β-Si₃N₄(0001) with NH₂ and NH coverages of 6.0 and 6.0 nm⁻², etch step (*N)2(*NH)Si(OH) + H2O(g) + NH3(g) → (*N)(*NH)Si(OH)2 + *NH + NH3(g) (H2O breaking the Si-N back bond (to *N), with NH3 as the proton's relay), simulation cell of 1.50 nm²; HSE06-D3(BJ)//r²SCAN+rVV10 with a ωB97M-V cluster correction (remark: not checked against measurements); co-adsorption energy of the two reactant molecules (negative if bound): -0.87 eV; ΣE(isolated products) − ΣE(isolated reactants): 0.96 eV; reaction energy from separated reactants to adsorbed products: 0.65 eV